First-principles data

[PBE0-D3(BJ)] gaseous Ru(CO)4(NH3): shortest Ru-C bond length (center to ligand) = 1.868 Å, longest Ru-C bond length, centre to ligand = 1.936 Å, Ru-N bond length (central atom to ligand) = 2.208 Å, IAO charge on the central Ru = 0.51 e, central-atom Ru charge from Bader charge analysis = 0.73 e